LiCrO₂ (#227) by r2SCAN → total magnetic moment per atom 0.00 μB per atom
LiZrCoSn (#216) by PBE → total magnetic moment per atom 0.00 μB per atom
Cd3C2O5(CO3)2 (C2) by r2SCAN → total magnetic moment per atom 0.00 μB per atom
CsCoMnO₄ (#82) by PBE → total magnetic moment per atom 0.14 μB per atom